Simulation summary

[PET-OMAD-S (machine-learned potential)] IrKSe2 [No. 166]: volume per atom = 22.2 A^3/atom
[rev-vdW-DF2] RhTi3 (001) [No. 63], 13.1 Å film: mean density of states in a window of roughly ±0.2 eV centred on E_F = 1.218 states/eV per atom
[HSE12] Na2ZnGe2Se6 [Fmmm]: theoretical largest E_g near the Fermi energy = 2.753 eV, theoretical energy separation between the highest filled and lowest empty states = 2.753 eV [experiment: Na2ZnGe2Se6 (tetragonal): band gap 2.36 eV]
[WC] LaBr2, sheet: vacuum work function = 4.03 eV
[HSE06 hybrid DFT] Ti2Ta2NbRu5 [P4/mmm]: mean density of states in a window of roughly ±0.4 eV centred on E_F = 0.315 states/eV per atom
[HSE06 hybrid DFT] potassium hexafluorobromate [No. 166]: theoretical band gap = 5.25 eV
[HSE06 hybrid DFT] L12 Mn3Sb [Pm-3m], (111) surface, 4.3 Å film: theoretical band gap = 0.00 eV
[DFT (PBEsol)] InNi2Co2Sb (11-20) [No. 187], 4.2 Å film (remark: not the ground state): mean nearest-neighbour distance = 2.491 Å, film thickness t from the outermost nuclear positions = 3.261 Å, minimum distance between any two atoms = 2.449 Å
[HSE06 hybrid DFT] Bi3Y4 [No. 220], Sn_{Bi}, 1 in 12: mean density of states in a window of roughly ±0.4 eV centred on E_F = 0.851 states/eV per atom
[r2SCAN meta-GGA] RuLaBa2O6 [No. 148], Se_{Ru}, 1 in 4 (remark: not the ground state): a-axis lattice constant = 6.049 Å, lattice constant c = 14.68 Å, average distance from the dopant site to its 6 nearest neighbors = 1.828 Å, ΔV_atom/V_atom = -1.160 %
[optB88-vdW] Mg2SeI2 [No. 166], freestanding sheet, 3 layers: theoretical band gap = 2.72 eV
[r2SCAN meta-GGA] NiPd2Pt2Co3 [No. 115], Cu_{Co} (site 3 of 3), 1 in 12: a-axis lattice constant = 3.821 Å, lattice constant c = 7.263 Å, average distance from the dopant site to its 12 nearest neighbors = 2.677 Å, ΔV_atom/V_atom = 0.358 %
[r2SCAN+rVV10] SnPdSe4 [No. 10], freestanding sheet, 2 layers: theoretical band gap = 0.58 eV
[N12] Mg6STe5 [No. 12]: bulk modulus B_0 = 51 GPa
[SG4] Pt3SeTe5 (10-10) [No. 157], 12.1 Å film (remark: doubtful: it includes the strain energy of another functional's geometry): γ_surf = 0.89 J/m^2
[mBEEF] CuNi, (001) surface slab, about 12 Å thick, with Ag for the outermost Cu (remark: doubtful): vacuum work function = 4.72 eV